Computed values

compound  space group  system  functional  remark  surface energy per unit area [J/m²]
rock-salt SrO  Fm-3m  (001) surface, 15.6 Å film  SevenNet-0 (machine-learned potential)  -  0.46
hexagonal close-packed lanthanum  -  (0001)-oriented surface, 6.0 Å slab  r2SCAN meta-GGA  -  0.67
InAlSb₂  P3m1  (11-20)-oriented surface, 6.7 Å slab  revPBE  doubtful: it includes the strain energy of another functional's geometry  0.34
TiTa2Si6  C222  (001) surface, 13.2 Å film  DFT (PBE)  -  2.38
L21 LuCu₂In  -  (110)-oriented surface, 9.3 Å slab  PET-OMat-S (machine-learned potential)  -  1.16
ZrTiO₄ (zirconium titanate)  I-4m2  (100)-oriented surface, 5.9 Å slab  DFT (PBE)  -  0.66
AuCdSb  F-43m  (110)-oriented surface, 9.4 Å slab  DFT (PBE)  -  0.44
PdIr  R-3m  (10-11) surface, 7.1 Å film  PET-MAD-S 1.6 (machine-learned potential)  -  2.19